Simulation summary

When ordered Mg0.5Zn0.5Al2O4 [Pmma] is calculated with r²SCAN, the compression modulus is 206 GPa.

We ran r2SCAN, harmonic on Th5N4H8 [R-3m] and found that its lowest zone-center optical phonon frequency from r2SCAN (imaginary modes shown as negative) is -809 cm^-1, its r2SCAN frequency of the highest-lying Γ phonon before the LO-TO correction is 1229 cm^-1, its minimum r2SCAN phonon frequency at cell-doubling zone-boundary points (negative if imaginary) is -808 cm^-1, its r2SCAN most negative phonon frequency (0 if no imaginary modes) is -809 cm^-1 and its maximum phonon frequency (r2SCAN) is 1229 cm^-1.

When the (010) surface of CdBe3Se4 [Pna21] is calculated with r2SCAN+rVV10, the E_surf is 0.55 J m-2.

When Cu1 Pd2 Te2 [C2] is calculated with r²SCAN, the calculated bandgap is 0.00 eV.

We ran r²SCAN on B3 Os1 Re1 [P63mc] and found that its shear modulus is 257 GPa and its Young modulus is 622 GPa.

When CH [P-3m1] is calculated with r2SCAN+rVV10, the atomic volume is 6.4 Å³/atom.

We ran PET-MAD, in a cluster expansion on structures that the potential relaxed and DFT didn't on Ge1 Si2 [P-6m2] and found that its fraction of antisite defects at 1000 K (ML potential cluster expansion) is 66.7 % and its ordering energy from an MLIP-based cluster expansion is -5 meV/atom.

We ran r²SCAN on Ge8 In2 N14 Pb1 Sr1 [P3] and found that its net magnetic moment μ is 0.00 Bohr magnetons per atom.

We ran r²SCAN on Hf1 Mg1 Sc2 Se6 [R3] and found that its atomic volume is 24.1 Å³/atom.

When CuBSe2 [P-4m2] is calculated with r2SCAN+rVV10, the enthalpy of formation is -0.09 eV/atom.

We ran r2SCAN, with the LDA for the positron on Ce1 F6 Na1 Rb2 [Fm-3m] and found that its perfect-crystal positron annihilation lifetime is 193 ps.

When 4H hexagonal Ag is calculated with r2SCAN+rVV10, the enthalpy of formation is 0.00 eV/atom.

We ran r2SCAN, with faces that a learned potential relaxed and DFT didn't on Li4Ho5Ni4Ge6 [P4/mbm] (face: (0 0 1)) and found that its E_f (5 nm NP, from slabs relaxed by MLIP, not DFT) is -0.419 eV/atom.

When Cs3 Cu1 Li2 S2 Se1 [Pmmn] is calculated with DD-RSH-CAM with spin-orbit coupling, the calculated bandgap is 3.50 eV.

When ordered W0.5Mo0.5O3 [P21/c] is calculated with r2SCAN+rVV10, the atomic volume is 12.2 Å³/atom.

When In1 Pt3 Sn5(101) [Imm2] is calculated with r²SCAN, the E_surf is 0.63 J m-2.

When Na5InC12(BH4)2 [P3m1] is calculated with r2SCAN+rVV10, the shear modulus is 50 GPa and the Young modulus is 121 GPa.

We ran r²SCAN on the (113) surface of CaPd6Ag [P4/mmm] and found that its workfunction is 4.27 eV.

We ran r2SCAN+U (on a learned potential's structures, which DFT didn't relax again where its forces were small, with any size correction from that potential's own relaxations) on Co12 O35 Sr18 [P1] (remark: here with no correction for the supercell's size) and found that its migration energy for vacancy-mediated O diffusion along the most favorable pathway is 0.44 eV.

We ran r²SCAN on O6 Pb2 Sn1 [P42/mnm] and found that its enthalpy of formation is -1.26 eV/atom.

When LiSr4BiTe3 [P63/mmc] is calculated with r2SCAN+rVV10, the enthalpy of formation is -1.69 eV/atom.

We ran r2SCAN+U on O5 Ti4 [I4/m] and found that its max. atomic moment is 0.88 Bohr magnetons, its Js is 0.00 T and its energy by which FM order is favored over the best competing order is -221 meV per magnetic atom.

When Cd1 In4 P4 S1 [R3m] is calculated with r2SCAN+rVV10, the compression modulus is 69 GPa.

We ran HSE06 on Cu1 In10 Li1 Rh8 [P4/m] and found that its calculated bandgap is 0.00 eV.